Relaxed structures from a DFT study of N on O's site near the interface of amorphous HfO2 on amorphous InGaZn4O7

They can include metastable forms and reference structures, such as a clean host or a free molecule. Learned potentials proposed many of the starting structures, and made any amorphous part.

A periodic cell (Ga11Hf40In11NO156Zn44, charge -1), relaxed in HSE06:
263
Lattice="11 0 0 0 11 0 0 0 26.5684" pbc="T T T"
N 4.473 8.569 0.261
O 10.933 7.109 0.535
O 2.916 6.396 0.665
In 1.499 2.504 0.845
O 6.926 8.984 0.831
O 9.753 9.509 0.872
Zn 7.353 7.088 1.07
Zn 0.201 10.783 1.067
O 6.174 5.549 1.314
Zn 5.94 1.799 1.384
Zn 2.898 8.415 1.41
O 5.198 0.006 1.54
O 1.233 4.447 1.475
O 1.841 9.965 1.648
In 8.021 10.54 1.559
O 10.895 1.582 2.029
Zn 4.424 6.075 1.964
Zn 3.356 0.059 2.189
Zn 10.181 7.933 2.167
O 7.856 1.432 2.32
Zn 5.521 9.068 2.278
O 2.655 1.876 2.466
O 5.439 3.212 2.586
O 8.914 4.117 2.685
Zn 6.932 4.375 2.692
Ga 9.34 2.363 2.771
O 8.453 7.206 2.761
O 4.252 7.789 2.96
Zn 1.506 5.157 3.203
O 7.035 9.896 3.513
O 3.472 5.399 3.629
Zn 1.023 1.827 3.717
In 3.771 3.204 3.725
O 0.135 6.483 3.675
O 10.254 9.15 3.924
In 9.074 5.682 4.117
O 3.956 10.627 4.062
Zn 5.79 0.15 4.346
Zn 8.184 8.603 4.338
O 1.752 3.507 4.449
O 9.979 1.875 4.511
O 7.115 4.868 4.627
Ga 3.647 7.038 4.615
O 2.192 8.325 4.65
Zn 10.133 10.929 4.714
Ga 0.401 7.937 4.778
O 5.041 2.067 5.032
O 1.262 0.29 5.113
Ga 2.724 10.017 5.189
Zn 6.377 3.355 5.479
O 8.29 7.182 5.657
O 5.036 7.347 5.784
Zn 1.059 4.66 5.912
O 10.055 4.947 5.87
Zn 9.577 3.049 6.098
Zn 6.545 6.131 6.083
O 8.926 10.456 6.142
O 2.368 6.062 6.314
O 6.026 10.837 6.372
O 0.076 7.927 6.585
Ga 1.195 1.336 6.658
Zn 4.679 1.292 6.746
O 7.778 2.427 6.757
Zn 5.37 8.979 6.764
O 0.466 2.974 6.943
O 5.376 4.501 6.9
O 3.302 9.503 6.907
Ga 7.684 0.516 6.951
In 9.472 6.56 7.315
O 2.865 1.13 7.415
Zn 10.182 9.563 7.362
Zn 3.732 5.306 7.493
Zn 1.997 7.648 7.555
O 0.169 0.258 7.746
O 7.645 5.531 7.998
In 6.598 3.653 8.418
O 6.354 8.35 8.381
O 5.255 2.015 8.492
Ga 2.667 10.453 8.482
Zn 0.656 3.89 8.726
O 10.679 5.569 8.741
O 7.703 0.263 8.761
O 9.399 8.392 8.758
O 2.621 4.144 8.915
O 3.516 6.889 8.871
O 1.494 9.059 8.873
Zn 3.342 2.352 9.201
Ga 0.268 0.919 9.465
Zn 4.64 8.357 9.485
Zn 5.75 0.533 9.613
In 6.744 6.463 9.613
O 4.202 10.251 9.611
O 2.066 0.77 9.848
O 10.705 2.587 9.822
In 7.709 9.345 9.809
O 5.365 4.901 10.04
In 10.939 8.936 10.285
Zn 8.26 1.354 10.442
O 7.375 3.124 10.402
O 10.135 10.871 10.403
In 3.319 5.507 10.459
Ga 10.273 5.924 10.468
O 8.428 6.122 10.886
O 6.068 7.984 10.874
O 4.085 2.097 11.043
O 0.504 7.13 11.092
O 6.909 10.985 11.099
Zn 5.576 3.356 11.365
O 8.932 8.869 11.494
In 3.341 10.986 11.539
Zn 8.422 4.271 11.637
O 10.42 4.559 11.717
Zn 10.763 2.632 11.779
O 1.608 9.815 11.945
O 2.303 4.612 12.079
O 3.71 6.923 12.068
Zn 2.053 7.963 12.174
Zn 9.427 10.618 12.249
O 9.08 1.601 12.301
Zn 2.749 2.679 12.393
Zn 8.302 7.391 12.554
Ga 5.166 7.953 12.584
O 4.72 9.743 12.592
Zn 6.376 10.792 12.95
O 1.025 1.839 12.968
Zn 0.543 5.467 13.079
O 5.144 4.022 13.169
O 6.545 7.036 13.432
O 3.726 0.943 13.456
O 8.175 4.104 13.558
Zn 3.475 5.111 13.631
Zn 1.053 10.863 13.696
O 6.541 1.627 13.787
O 1.396 7.129 13.786
Ga 8.27 2.278 13.873
O 9.557 6.661 13.886
O 10.206 9.973 13.886
Zn 6.487 5.092 13.985
O 7.176 9.6 14.288
O 2.949 3.202 14.394
Zn 10.747 8.124 14.353
O 10.924 4.27 14.635
Zn 4.074 10.268 14.614
Hf 4.803 2.246 14.679
O 4.517 8.21 14.726
O 2.187 9.725 14.9
Hf 1.129 2.692 14.98
O 9.31 1.535 15.189
Hf 9.277 5.262 15.357
O 3.099 5.76 15.444
Hf 2.581 7.719 15.436
Hf 8.748 10.328 15.387
Hf 6.511 7.855 15.538
O 0.98 0.856 15.588
O 7.268 5.901 15.617
O 4.768 0.701 16.017
O 5.093 3.777 16.036
O 8.478 8.351 16.115
O 8.188 3.763 16.227
O 0.65 7.946 16.169
O 7.534 0.472 16.541
O 10.256 9.997 16.63
O 1.82 3.316 16.797
Hf 1.312 10.284 16.873
O 5.387 6.587 17.014
O 5.875 9.117 17.01
Hf 3.373 4.634 17.131
O 9.821 6.035 17.129
Hf 8.723 2.075 17.234
O 2.905 8.783 17.195
Hf 6.592 4.719 17.377
Hf 10.109 8.039 17.487
Hf 5.847 0.087 17.67
O 10.241 3.517 18.046
O 1.935 0.716 18.072
Hf 4.478 7.934 18.195
O 10.151 1.039 18.292
O 7.233 2.872 18.326
O 2.975 6.238 18.306
Hf 0.896 2.316 18.513
O 4.877 4.273 18.494
O 7.677 5.807 18.731
O 0.332 9.402 18.656
O 8.744 8.676 18.914
O 7.501 0.31 18.997
O 4.733 9.892 18.963
O 5.081 1.497 19.198
O 2.314 3.815 19.188
Hf 9.549 5.106 19.187
O 0.293 6.868 19.317
Hf 9.358 10.612 19.575
O 5.635 7.441 19.834
Hf 4.176 3.24 20.091
Hf 1.838 5.681 20.085
Hf 7.202 1.996 20.323
Hf 7.655 7.705 20.305
O 8.653 3.635 20.36
Hf 1.071 8.775 20.389
O 0.624 2.007 20.512
O 2.758 7.574 20.604
O 2.391 10.319 20.561
Hf 4.349 10.982 20.551
O 10.943 4.679 20.715
O 8.981 1.128 20.842
O 8.982 6.411 20.915
O 5.888 3.423 21.096
O 10.874 10.347 21.057
O 3.321 1.675 21.166
O 3.545 4.981 21.185
O 8.351 9.522 21.275
O 6.155 0.527 21.41
Hf 10.004 2.745 21.572
Hf 4.679 7.405 21.682
Hf 1.574 0.722 21.835
O 4.706 9.465 21.89
O 10.958 7.99 22.065
O 6.702 8.005 22.154
O 1.396 5.949 22.292
Hf 10.21 5.91 22.463
O 7.845 2.555 22.636
O 5.743 5.893 22.601
Hf 6.586 10.06 22.722
O 10.845 1.167 22.937
Hf 9.879 9.864 22.852
O 1.724 3.27 22.97
Hf 6.532 4.084 22.963
O 1.642 9.713 22.996
O 10.29 3.96 23.183
Hf 2.943 4.698 23.153
O 8.262 5.504 23.407
O 3.568 7.288 23.363
Hf 1.542 7.694 23.483
O 4.611 3.502 23.622
O 8.282 10.901 23.55
O 2.373 1 23.76
O 8.826 8.286 23.78
Hf 7.09 7.085 24.091
O 5.727 0.633 24.187
Hf 0.538 2.478 24.492
O 10.929 6.73 24.458
O 6.084 8.922 24.475
Hf 7.741 1.514 24.653
O 10.783 9.671 24.724
Hf 4.076 1.882 24.842
O 2.388 5.71 24.829
O 7.181 3.585 24.948
Zn 9.132 4.149 24.879
Hf 1.85 10.437 24.97
O 9.538 2.103 25.081
O 5.594 6.11 25.212
O 2.137 8.426 25.292
O 2.394 2.911 25.585
Hf 3.907 7.186 25.551
Hf 9.84 8.103 25.635
O 3.661 0.032 25.745
O 10.974 4.104 25.721
O 8.205 6.958 25.876
O 0.833 0.873 26.045
Hf 5.547 10.137 26.084
Zn 5.895 4.423 26.243
O 7.268 0.449 26.326
O 5.105 2.628 26.358
Hf 1.078 5.631 26.41

A periodic cell (Ga22Hf80In22NO313Zn88, charge +5), relaxed in HSE06:
526
Lattice="11 11 0 -11 11 0 0 0 26.5684" pbc="T T T"
O -6.614 8.63 0.106
O 3.101 6.598 0.601
O 0.228 7.235 0.625
O 2.928 17.49 0.64
O -0.09 18.145 0.607
In 1.411 2.513 0.844
Zn 2.008 8.219 0.907
O 6.369 8.642 0.87
O -4.209 8.957 0.859
O -1.284 9.488 0.873
In 1.502 13.492 0.895
N 5.229 8.192 0.998
O 9.467 9.507 1.004
Zn 0.128 10.833 1.007
Zn -0.051 21.82 0.997
Zn -3.672 7.081 1.084
O -9.225 9.996 1.204
Zn -3.334 17.554 1.16
O -4.865 5.545 1.309
Zn -8.199 8.392 1.343
O -4.845 16.392 1.286
O 1.501 4.508 1.413
O 1.866 9.985 1.429
O 5.312 10.931 1.354
Zn -5.191 12.798 1.438
Zn 5.758 12.84 1.441
O -5.869 10.971 1.502
O 1.305 15.463 1.459
In -3.048 10.519 1.559
In 7.702 10.483 1.686
Zn 4.296 5.565 1.858
Zn 4.371 17.009 1.944
O -0.261 1.6 2.003
O -0.156 12.581 2.011
O 4.843 7.925 2.14
Zn 3.447 10.91 2.088
Zn -7.754 11.028 2.069
Zn -0.875 7.937 2.213
O -3.258 12.452 2.306
Zn -0.871 18.957 2.261
Zn -5.476 9.136 2.407
O 7.636 12.396 2.449
O 2.678 12.724 2.477
O -8.494 12.797 2.479
O -5.868 14.346 2.482
O 5.286 14.292 2.55
O -2.179 4.082 2.707
Zn -4.154 4.386 2.718
O -2.19 15.09 2.703
Ga -1.814 2.316 2.811
O -2.582 7.215 2.766
O -6.811 7.842 2.798
Ga -1.729 13.339 2.77
Zn -4.181 15.237 2.773
O -2.573 18.137 2.768
Zn 1.413 5.189 3.167
Zn 1.446 16.179 3.208
O -3.97 9.925 3.531
O 3.4 5.551 3.584
O 3.418 16.457 3.63
Zn 0.876 1.843 3.701
O 0.074 6.478 3.685
O 7.04 9.841 3.655
Zn 0.99 12.772 3.701
In 3.674 14.219 3.742
O 0.084 17.466 3.707
In -7.378 14.08 3.782
Zn 5.478 8.725 3.885
O -0.727 9.153 3.922
O 4.134 10.27 3.963
O -7.094 10.609 3.951
O -0.719 20.132 3.989
In -2.018 5.682 4.135
In -2.009 16.668 4.164
Zn 5.84 11.353 4.341
O 1.665 3.554 4.386
Zn -2.837 8.667 4.45
Zn -5.271 11.157 4.363
O 1.689 14.491 4.39
O -1.08 1.847 4.522
O 2.216 8.254 4.542
O -1.042 12.833 4.49
Ga 3.672 18.127 4.502
O -3.973 4.87 4.633
O -3.99 15.86 4.63
O 2.192 19.343 4.627
Zn -0.9 10.914 4.722
Ga 0.387 7.932 4.783
Zn 8.363 8.837 4.772
Zn 10.216 10.925 4.801
Ga 0.427 18.877 4.832
Ga 3.356 6.779 4.968
O 4.987 13.041 4.999
O -6.014 13.074 5.029
O 1.355 11.246 5.063
O -9.745 11.321 5.112
Ga -8.276 10.046 5.176
Ga 2.762 9.951 5.154
O 5.032 7.525 5.362
Zn 6.331 14.356 5.531
Zn -4.67 14.35 5.559
O -2.738 7.179 5.662
O -5.959 7.403 5.671
O -2.798 18.168 5.711
Zn 0.941 4.631 5.892
O -1.021 4.935 5.867
Zn 0.983 15.629 5.915
O -1.028 15.911 5.877
Zn -1.487 3.034 6.127
Zn -4.519 6.134 6.111
O 8.89 10.342 6.12
O -2.133 10.374 6.101
Zn -1.447 14.003 6.117
Zn -4.491 17.131 6.129
O 2.365 5.967 6.322
O -5 10.847 6.334
O 6.007 10.812 6.321
O 2.231 17.01 6.404
O 0.111 7.896 6.591
Ga 1.205 12.299 6.629
O 0.004 18.883 6.601
Ga 1.165 1.355 6.677
O -3.258 13.402 6.727
O 7.734 13.367 6.715
Zn -5.672 8.982 6.772
Zn -6.356 12.252 6.77
Zn 4.687 12.282 6.772
O 0.43 2.996 6.931
Zn 5.262 9.001 6.92
O 3.302 9.465 6.87
O -7.64 9.629 6.868
Ga -3.339 11.489 6.931
O 0.459 13.937 6.905
O 5.315 15.486 6.9
O -5.67 15.6 6.894
Ga 7.664 11.464 6.951
In -1.587 6.563 7.336
Zn -0.832 9.554 7.37
O 2.867 12.074 7.375
O -8.177 12.181 7.429
In -1.575 17.529 7.364
Zn 3.646 16.255 7.496
Zn -0.76 20.534 7.467
O 0.033 0.332 7.698
Zn 3.674 5.19 7.664
Zn 1.842 7.579 7.747
O 0.092 11.281 7.678
Zn 1.814 18.474 7.713
O -3.407 5.522 7.978
O -3.383 16.496 8.019
O 6.205 8.23 8.382
O -4.688 8.33 8.356
Ga -8.35 10.438 8.468
Ga 2.669 10.444 8.487
O -5.781 13.045 8.478
O 5.24 12.989 8.498
In -4.438 14.668 8.456
In 6.525 14.666 8.463
Zn 0.596 3.887 8.742
O -0.291 5.617 8.713
O -1.642 8.383 8.732
O 7.658 11.198 8.743
O -3.348 11.255 8.736
Zn 0.652 14.875 8.712
O -0.281 16.584 8.727
O 3.392 6.851 8.809
O -1.65 19.361 8.781
O 1.37 20.102 8.768
O 1.418 9.125 8.869
O 2.61 15.12 8.92
O 3.444 17.891 8.897
O 2.561 4.126 8.981
Zn -7.715 13.325 9.224
Zn 3.323 13.339 9.221
Ga 0.222 0.919 9.447
Ga 0.238 11.925 9.416
Zn -6.388 8.342 9.477
In -4.262 6.458 9.626
O -6.829 10.245 9.601
O 4.184 10.215 9.616
Zn 5.736 11.512 9.649
Zn -5.284 11.554 9.611
In -4.261 17.468 9.644
Zn 4.533 8.273 9.709
O -0.339 2.587 9.821
In -3.341 9.352 9.802
O -8.984 11.736 9.826
O 2.043 11.787 9.799
O -0.315 13.593 9.798
In 7.712 9.328 9.86
O -5.684 15.93 10.04
O 5.355 15.892 10.032
In -0.134 8.968 10.297
O -0.922 10.903 10.354
O 10.082 10.881 10.378
Zn -2.758 12.356 10.432
Zn 8.273 12.358 10.428
O -3.665 14.13 10.417
O 7.378 14.125 10.399
In -0.058 19.953 10.364
In 3.274 5.54 10.504
Ga -0.713 5.945 10.457
In 3.3 16.491 10.471
Ga -0.7 16.923 10.465
O -2.557 6.122 10.868
O -4.945 7.989 10.855
O 6.229 8.056 10.914
O -2.55 17.111 10.87
O 0.508 7.17 11.05
O -6.954 13.097 11.044
O 4.092 13.085 11.038
O 0.572 18.114 11.035
O -4.123 10.997 11.083
O 6.942 11.005 11.108
Zn 5.587 14.341 11.384
Zn -5.455 14.358 11.381
O -2.086 8.89 11.476
In -7.678 10.975 11.542
In 3.322 11.02 11.543
O -1.996 19.866 11.526
Zn -2.545 4.271 11.625
O 3.744 7.342 11.581
Zn -2.563 15.268 11.635
O -0.524 4.577 11.694
O -0.566 15.559 11.713
Zn -0.232 2.636 11.783
Zn -0.223 13.631 11.76
O -9.415 9.789 11.918
O 1.562 9.914 11.955
Zn 2.024 8.058 12.118
O 2.305 15.6 12.088
O 3.725 17.888 12.101
O 2.401 4.702 12.195
Zn -1.577 10.646 12.237
Zn 2.069 18.939 12.178
Zn 9.417 10.644 12.26
O -1.924 12.616 12.281
O 9.093 12.622 12.304
Zn -8.241 13.684 12.43
Zn 2.762 13.688 12.425
Zn -2.681 7.397 12.547
Zn -2.716 18.386 12.536
Ga -5.828 7.948 12.576
Ga 5.172 8.034 12.602
O -6.299 9.727 12.576
O 4.742 9.834 12.615
Zn -4.645 10.79 12.938
O 1.033 1.846 12.975
Zn 6.409 10.838 12.961
O 1.018 12.882 12.997
Zn 0.563 5.495 13.09
Zn 0.562 16.441 13.083
O -5.863 14.999 13.2
O 5.16 15.03 13.17
O -4.439 7.048 13.418
O 6.515 7.015 13.404
O -7.25 11.933 13.453
O 3.702 12.015 13.455
O -2.791 4.135 13.55
O -2.815 15.106 13.561
Zn 3.5 16.152 13.612
O 1.454 7.171 13.727
Zn -9.951 10.862 13.704
Zn 1.037 10.914 13.713
Zn 3.487 4.965 13.836
O -4.455 12.613 13.799
O 6.565 12.657 13.79
O 1.378 18.124 13.783
O -1.404 6.682 13.863
O -0.802 9.998 13.872
Ga -2.733 13.279 13.853
Ga 8.294 13.309 13.873
O -1.471 17.67 13.893
O -0.791 20.992 13.896
Zn -4.486 5.107 13.965
Zn -4.502 16.084 13.968
Zn -0.227 8.159 14.304
O -3.847 9.611 14.294
O 7.179 9.581 14.268
Zn -0.267 19.124 14.326
O 2.969 14.257 14.44
O 2.934 3.135 14.452
O -0.056 4.3 14.64
O 4.496 8.156 14.619
Zn -6.922 10.253 14.612
Zn 4.061 10.319 14.586
O -6.481 8.213 14.734
Hf -6.184 13.199 14.711
Hf 4.819 13.28 14.669
O -0.066 15.288 14.658
O -8.814 9.731 14.891
O 2.199 9.767 14.915
Hf 1.085 2.672 15.002
Hf 1.151 13.725 14.996
O -1.714 12.533 15.183
O 9.358 12.579 15.185
Hf -1.698 5.297 15.353
Hf 2.577 7.736 15.404
Hf 8.742 10.324 15.373
Hf -2.265 10.354 15.369
Hf -1.725 16.268 15.352
O 3.119 16.785 15.438
Hf 2.566 18.729 15.421
O 3.049 5.763 15.526
Hf 6.51 7.841 15.501
Hf -4.496 7.868 15.522
O -3.714 5.927 15.609
O -10.03 11.839 15.612
O 0.969 11.894 15.622
O -3.741 16.895 15.61
O -6.227 11.669 16.041
O 4.767 11.713 15.99
O 5.134 14.798 16.04
O 0.637 7.966 16.127
O -2.523 8.368 16.102
O -5.933 14.771 16.056
O -2.541 19.354 16.115
O -2.775 3.799 16.229
O -2.814 14.777 16.25
O 0.633 18.976 16.166
O 7.531 11.508 16.487
O -0.751 10.032 16.619
O -3.46 11.463 16.577
O -0.781 21.011 16.655
O 1.79 3.293 16.822
O 1.841 14.334 16.836
O 5.839 9.123 16.942
Hf -9.702 10.269 16.877
Hf 1.309 10.297 16.866
O -5.611 6.569 17.018
O 5.4 6.588 17.016
O -5.122 9.096 17.032
Hf 3.407 15.641 17.09
O -1.189 17.036 17.144
Hf 3.359 4.592 17.173
O -1.16 6.053 17.153
O 2.904 8.747 17.189
O -8.106 8.765 17.196
Hf -2.265 13.077 17.218
Hf 8.751 13.085 17.194
Hf -4.396 4.752 17.356
Hf -0.924 8.077 17.428
Hf -4.414 15.714 17.374
Hf -0.922 19.043 17.46
Hf 5.85 11.082 17.611
Hf -5.148 11.053 17.686
O -0.755 3.518 18.091
O -9.065 11.678 18.109
O 1.944 11.703 18.096
O -0.747 14.514 18.056
Hf -6.532 7.927 18.185
Hf 4.485 7.936 18.172
O -0.84 1.047 18.285
O -0.856 12.045 18.321
O -3.763 13.837 18.331
O 7.259 13.896 18.298
O 2.971 17.216 18.31
O 3.003 6.213 18.361
Hf 0.904 2.289 18.524
Hf 0.915 13.313 18.516
O -6.112 15.248 18.517
O 4.893 15.279 18.496
O 0.322 9.39 18.647
O 0.303 20.402 18.666
O -3.308 5.838 18.763
O -3.328 16.809 18.762
O -2.244 8.661 18.922
O 4.755 9.888 18.935
O 7.515 11.309 18.939
O -2.258 19.651 18.935
O -6.291 9.867 18.983
O -3.509 11.246 19.04
O 2.336 3.786 19.2
Hf -1.439 5.107 19.186
O -5.916 12.463 19.231
O 5.086 12.51 19.171
Hf -1.457 16.076 19.18
O 2.317 14.786 19.252
O 0.363 6.871 19.423
O 0.303 17.871 19.374
Hf 9.367 10.615 19.543
Hf -1.627 10.596 19.565
O -5.369 7.417 19.838
O 5.652 7.456 19.852
Hf 1.869 16.688 20.049
Hf 1.906 5.677 20.076
Hf -6.811 14.187 20.087
Hf 4.189 14.244 20.072
Hf 7.214 13.027 20.207
Hf -3.335 7.658 20.27
Hf -3.797 12.95 20.309
Hf -3.333 18.661 20.288
O -2.371 3.66 20.405
Hf 1.073 8.732 20.365
O -2.353 14.597 20.368
Hf 1.029 19.743 20.381
O 0.617 1.987 20.541
O 2.408 10.286 20.55
Hf 4.342 10.985 20.5
O 0.626 12.983 20.535
O 2.795 7.567 20.642
Hf -6.663 10.941 20.578
O 2.746 18.575 20.617
O -8.623 10.269 20.662
O -0.067 15.662 20.729
O -0.051 4.665 20.754
O 8.959 12.143 20.803
O -1.977 6.411 20.916
O -2.021 12.079 20.874
O -2.034 17.37 20.95
O -0.098 10.307 21.07
O -5.105 14.381 21.108
O 5.909 14.39 21.115
O -0.156 21.328 21.07
O 3.57 4.947 21.202
O -7.679 12.637 21.21
O 3.329 12.663 21.165
O 3.598 16.039 21.171
O -2.61 9.481 21.319
O 8.321 9.535 21.267
O 6.189 11.547 21.327
O -4.849 11.486 21.434
Hf -1.01 2.724 21.575
Hf -1.009 13.701 21.563
Hf -6.305 7.375 21.661
Hf 4.703 7.442 21.671
Hf 1.589 11.691 21.806
O -6.289 9.418 21.92
O 4.766 9.497 21.877
Hf -9.442 11.707 21.859
O -0.022 7.976 22.145
O -0.102 18.973 22.109
O -4.269 7.96 22.157
O 6.709 8.028 22.239
O 1.39 16.954 22.309
Hf -0.732 5.866 22.401
O 1.426 5.964 22.366
Hf -0.746 16.851 22.416
Hf 6.705 10.119 22.523
O 5.773 5.9 22.618
O -5.255 5.883 22.675
Hf -4.397 10.014 22.705
O -3.142 13.525 22.662
O 7.91 13.527 22.724
Hf -1.123 9.854 22.837
Hf -4.468 15.051 22.943
Hf 6.582 15.079 22.938
Hf -1.032 20.873 22.921
O -0.192 1.151 22.961
O 1.758 3.243 22.971
O 1.732 9.706 23.024
O -0.119 12.131 22.97
Hf 2.978 4.665 23.122
O -9.579 9.741 23.111
O 1.812 14.322 23.065
Hf 3.001 15.781 23.124
O -0.673 3.936 23.216
O -0.687 14.914 23.186
O -2.694 5.506 23.399
O 3.576 7.292 23.36
O 3.539 18.24 23.351
Hf 1.547 7.725 23.522
O 8.309 10.902 23.533
O -2.71 16.501 23.475
Hf 1.506 18.701 23.489
O -2.709 10.862 23.571
O -6.365 14.475 23.628
O 4.653 14.538 23.639
O -8.704 11.967 23.841
O 2.4 12.015 23.758
O -2.145 8.283 23.872
O -2.25 19.343 23.891
Hf -3.878 7.065 24.1
Hf -3.873 18.039 24.072
O -5.279 11.576 24.228
O 5.77 11.58 24.175
Hf 0.545 2.468 24.479
O -4.93 8.874 24.493
Hf 0.531 13.51 24.488
O -0.064 17.764 24.525
O 0.06 6.723 24.622
Hf -3.242 12.493 24.636
Hf 7.827 12.545 24.617
O -0.099 9.576 24.734
O 5.606 8.666 24.824
Hf -6.977 12.861 24.819
Hf 3.972 13.015 24.803
Zn -1.854 4.196 24.884
O 2.586 5.712 24.869
O -3.814 14.544 24.935
Zn -1.865 15.12 24.873
O 2.432 16.695 24.872
O -0.299 20.73 24.91
Hf 1.85 10.489 24.957
O 7.204 14.601 24.953
O -1.443 2.131 25.147
Hf -9.201 10.429 25.134
O -1.458 13.098 25.097
O 5.626 5.997 25.224
O -5.389 6.142 25.27
O 2.146 19.405 25.283
Hf 4.08 7.182 25.372
O 2.386 8.509 25.383
Hf -7.094 7.164 25.462
O 2.381 2.936 25.593
Hf -1.142 8.089 25.671
O 2.403 13.927 25.653
O -0.032 15.136 25.733
Hf -1.192 19.116 25.702
O -0.015 4.125 25.77
Hf 5.567 10.433 25.831
O -7.338 11.034 25.759
O 3.669 11.083 25.768
O -2.73 6.896 25.933
Hf -5.436 10.191 26.023
O 0.822 11.912 26.027
O -2.875 18.021 25.967
O 0.761 0.939 26.081
Zn -5.098 15.286 26.208
Zn 5.939 15.409 26.239
Hf 1.165 5.597 26.307
O 7.376 11.219 26.256
O -3.713 11.38 26.304
O 5.17 13.552 26.303
O -5.919 13.538 26.355
Hf 1.061 16.668 26.409
